compound & space group & case & theory & remark & surface formation energy [J m-2] \\
\hline
WFePt2 & P4/mmm & (110) surface, 5.8 Å film & r²SCAN+rVV10 & doubtful: it includes the strain energy of another functional's geometry & 3.09 \\
tetragonal Y₂Au₂Bi & P4/mbm, no. 127 & (100) slab, 7.9-Å-thick slab & r²SCAN & - & 1.06 \\